Calculated properties

According to PBEsol, Ba2ScO3Cl in P4/nmm has a lowest zone-centre optic mode frequency (negative when imaginary) of 42.41 cm⁻¹, an ε∞ (isotropic average) of 4.140, a mean long-wavelength refractive index of 2.035 and a birefringence (ne − no) of -0.011.

According to r2SCAN, nickel nitride in P-6m2 has a lowest zone-centre optic mode frequency (negative when imaginary) of 106.6 cm⁻¹.

According to PBEsol, ZrTiMoPd in F-43m (on the lattice of ZrTiMoCu) has a D(E) averaged from about 0.2 eV below to about 0.2 eV above EF of 0.491 states/eV per atom, a Fermi-surface average of vF of 3.859 10⁵ m/s, an unscreened plasma energy averaged over polarisation directions of 3.828 eV and a ⟨ρλ⟩ (orientational average) of 15.16 10⁻¹⁶ Ω m².

According to PBEsol, ScTaO4 in Pnc2 has a static dielectric constant κ of 26.1.

According to MACE-MPA-0 (machine-learned potential), RuCu3Al4 in P4/mmm has a c44 of 78.48 GPa, a Hill-averaged Poisson ratio of 0.310, a longitudinal acoustic velocity (polycrystalline average) of 5.965 km/s, a vt (polycrystal) of 3.128 km/s and a Debye temperature from elastic constants of 439.7 K.

At the HSE06 level, Al3Rh3Ni2PdZn3 in Imm2 (remark: doubtful: the cell and its end members may not have kept one structure) shows a ΔE_mix vs. F-43m AlRhPdZn and F-43m AlRhNiZn of 2.208 meV per atom.

According to PBEsol, AuCu2Zn in I-4m2 (remark: doubtful: differences from other cells or methods may come from unequal k-meshes, smearings or other settings) has a lowest zone-centre optic mode frequency (negative when imaginary) of 96.93 cm⁻¹.

According to PBEsol, GaGeSb in R-3m has a D(E) averaged from about 0.2 eV below to about 0.2 eV above EF of 0.116 states/eV per atom, a Hill shear modulus of 30.12 GPa, a VRH-averaged elastic modulus E of 76.34 GPa, a c11 of 94.35 GPa, a c12 of 35.22 GPa and a c13 of 29.42 GPa.

According to HSE06, HgAgNaGeSSe3 in P1 (remark: doubtful) has a directionally averaged hole effective mass (harmonic mean) of 1.035 m0.

According to RPA@r2SCAN, AlAgPtRu in F-43m has a heat of formation of -0.16 eV atom⁻¹.

At the OFR2 level, AlCoGe in P4/nmm shows a heat of formation of -0.33 eV atom⁻¹.

At the r2SCAN level, AuCs2As in Cmcm (at p = 4 GPa) shows a lattice parameter a of 10.61 angstrom, a b of 7.658 angstrom, a unit-cell parameter c of 6.228 angstrom, a mass density of 7.055 g/cm3, a mean nearest-neighbour distance of 3.017 angstrom and a shortest As nearest-neighbour distance of 2.485 angstrom.